DFT results

| crystal | symmetry | system | method | remark | result |
|---|---|---|---|---|---|
| a-SiO$_{2}$ with an OH site density of 4.1 sites/nm² | - | reaction O-H* + Mo(PhEt)2 → O-Mo(PhEt)(PhEt·H)* (Mo(PhEt)2 = bis(ethylbenzene)molybdenum) at a full inhibitor layer of acetic acid (bound by AcOH + OH* → C2H3O2* + H2O; 3.4 per nm²), less one molecule per cell,, 1.45 nm² cell | r2SCAN+rVV10 | an unconfirmed saddle; one patch of a glass that a learned potential made; the slab has a lower form | reacting H-C distance at the transition state 1.48 Å; reacting Mo-O distance at the transition state 2.34 Å; reacting O-H distance at the transition state 1.23 Å; reacting Mo-C distance at the transition state 2.41 Å |
| monoclinic ZrO2 | P21/c | interstitial Hf, in the lowest form on its migration path | HSE06 hybrid DFT | a rival form or path lies close; not checked against measurements | lowest principal value of the elastic dipole (positive if it expands the crystal) (charge +4, Fermi level at the valence band top) 16.2 eV; middle principal value of the elastic dipole (positive if it expands the crystal) (charge +4, Fermi level at the valence band top) 31.7 eV; highest principal value of the elastic dipole (positive if it expands the crystal) (charge +4, Fermi level at the valence band top) 35.0 eV |
| gas-phase reaction Ti(OMe)3(OEt) → TiH(OMe)3 + MeCHO | - | - | ωB97M(2)//PBE0-D3(BJ) | not checked against measurements | reaction enthalpy at 298 K 209.6 kJ/mol |
| uncharged 180° domain wall in an NbOI2-type monolayer of NbOCl2 | - | at +2% strain along the metal-oxygen chain axis with the other axis held, started between two pairs of chains, two walls per 2 cells | r2SCAN+rVV10 | not checked against measurements; the wall may be at a saddle, and functionals differ widely | wall energy (negative if stripes are preferred) 0.11 meV/Å; peak polar displacement between the walls as a share of the uniform layer's 1 |
| non-crystalline In–Ga–Zn oxide with [In]:[Ga]:[Zn] = 2:1:1 | - | In atom (neighbours O at 2.07, 2.09, 2.12, 2.15, 2.33 and 2.39 Å; nearest metal In at 3.33 Å; 2.85 Å from the defect) at interstitial H (charge +1; as a hydroxyl; nearest metals In at 2.6 Å, In at 2.8 Å, In at 2.8 Å, In at 3.0 Å and Ga at 3.1 Å) | r2SCAN meta-GGA | not checked against measurements; a learned potential made the glass; without the cell's charged background, about 0.2 eV higher per unit of positive charge; with the core hole its sign may differ | initial-state In 1s binding-energy shift (relative to its element's mean in the defect-free film) -0.13 eV; initial-state In 1s binding-energy shift (relative to the same atom without the defect) 0.36 eV |
| Al(EtCp) adsorbed on Al/Co-terminated CoAl(110) | - | - | detailed balance with unit sticking on optB88-vdW//rev-vdW-DF2 | the same calculation in rev-vdW-DF2 missed its lab check on binding energies | log10 of the desorption rate constant in s⁻¹ (200 °C) -15.1; log10 of the desorption rate constant in s⁻¹ (300 °C) -9.4; log10 of the desorption rate constant in s⁻¹ (400 °C) -5.4 |
| BeF$_{2}$ → BeF + F (gas phase) | - | - | PBE0-D3(BJ)//ωB97X-D3(BJ) | not checked against measurements | bond dissociation energy at 0 K 6.91 eV |
| CF adsorbed on the clean Ru(0001) surface | - | coverage 0.99 per nm², intact | vdW-DF2 | - | shortest bond from adsorbate C to surface Ru 2.05 Å |
| clean Si0.25Ge0.75(001)-2×1 | - | band of the antisymmetric Si-H stretch of SiH2 bonded to two Si (one mode per cell) at the reacting site after the step Si2H6(g) → Si2H5* + H* (at the two atoms of one dimer (bare Si and bare Si)), 2.5 nm² cell | DFT (PBEsol) | the product may have lower forms | harmonic wavenumber 2129 cm-1 |
| one Cr adatom on free-standing monolayer h-BN with a four-atom hole (one N and its three neighbours) whose 6 rim atoms are replaced by O | - | - | rev-vdW-DF2 on r2SCAN+rVV10 geometries | the same calculation in r2SCAN+rVV10 missed its lab check | binding energy (at its deepest site, against the free atom, positive if bound) 0.35 eV; energy relative to the free atom (at the transition state for passing through) 0.11 eV; energy relative to an adatom on the pristine sheet (at its deepest site) -0.11 eV; energy relative to an adatom on the pristine sheet (at the transition state for passing through) 0.35 eV |
| hydrogen-terminated silicon (110) surface with one H atom on each topmost Si | - | reaction Si-H* + SiHCl3 → Si-SiHCl2* + HCl, 1.25 nm² cell | r2SCAN+rVV10 | - | H-Cl distance at the transition state (a bond that the reaction forms) 1.74 Å; Si-Si distance at the transition state (a bond that the reaction forms) 2.65 Å; Si-H distance at the transition state (a bond that the reaction breaks) 1.83 Å; Si-Cl distance at the transition state (a bond that the reaction breaks) 2.68 Å; lower bound on the transition state's imaginary frequency 808 cm-1 |
| electron-induced loss of a singly charged bromine cation from gas-phase SiClBr$_{3}$ leaving neutral SiClBr$_{2}$ and 2 free electrons | - | - | B2GP-PLYP-D3(BJ)//ωB97X-D3(BJ) | not checked against measurements | thermochemical threshold energy at 0 K 15.43 eV |